First-principles data

stannic sulfide (SnS2) (Fd-3m) | SCAN (remark: doubtful: it includes the strain energy of another functional's geometry) | E_f: -0.48 eV per atom [expt.: SnS2 (P-3m1): formation enthalpy = -167.4 kJ/mol, or -0.5783 eV/atom (298 K)]